Calculated properties

DFT (LDA) run on open-framework elemental silicon (Si24), neutral silicon vacancy (site 1 of 3), 36-atom cell, from the pure elements (remark: doubtful: it includes the strain energy of another functional's geometry) finished: defect formation enthalpy ΔHf = 3.82 eV